{"compound": "magnesium zinc oxide Mg7ZnO8", "space_group": "P2/m, no. 10", "system": "arsenic substituting for oxygen (As_O) (site 4 of 4), 1 in 16", "method": "r2SCAN+D3(BJ)", "remark": "doubtful: it includes the strain energy of another functional's geometry", "substitutional energy [eV]": 11.15}